* α-cristobalite SiO2(101) with 4.9 single silanols per nm², band of the Hf-N stretch of N bonded to two C and Hf (mixed with the skeletal bend at N bonded to two C and Hf; the lower in wavenumber of 2 such; one mode per cell) at the reacting site after the step O-H* + HfCp(NMe2)3 → O-Hf(C5H5)(NMe2)2* + HNMe2, 1.6 nm² cell: r2SCAN+rVV10 (remark: such values missed their lab check in r2SCAN+rVV10; the product may have lower forms) harmonic vibrational frequency 498 cm⁻¹, harmonic band position after H → D exchange 438 cm⁻¹